Simulation summary

neodymium scandium nickel arsenide (NdScNiAs₂) (P6₃mc) by DFT-r2SCAN (remark: 4f moments left out) → net spin moment 0.00 μB/atom
ZnTi2SnO6 (P-3) by DFT-r2SCAN → net spin moment 0.00 μB/atom
LaGaAlH (P3m1) by DFT-r2SCAN → net spin moment 0.00 μB/atom
copper iridium oxide (Cu₂IrO₃) (C2/m) by DFT-r2SCAN → net spin moment 0.17 μB/atom
Rb2SiTe3 (C2/m) by r2SCAN+rVV10 → net spin moment 0.00 μB/atom
La-Yb-Th compound La₂YbTh₂ (R-3m) by DFT-r2SCAN → net spin moment 0.00 μB/atom
Bi2O2Se (I4/mmm) by DFT-HSE06 → net spin moment 0.00 μB/atom
SrBON (P2₁/c) by DFT-r2SCAN → net spin moment 0.00 μB/atom
Nb-Mo-Re compound NbMo₃Re₄ (Im-3m) by DFT-r2SCAN → net spin moment 0.00 μB/atom
Mn2PtAu (P4/mmm) by DFT-PBE → net spin moment 0.00 μB/atom
hafnium tantalum telluride (HfTaTe) (P4/nmm) by optB86b-vdW → net spin moment 0.00 μB/atom
barium hafnium phosphide (BaHfP₂) (R-3m) by DFT-HSE06 → net spin moment 0.00 μB/atom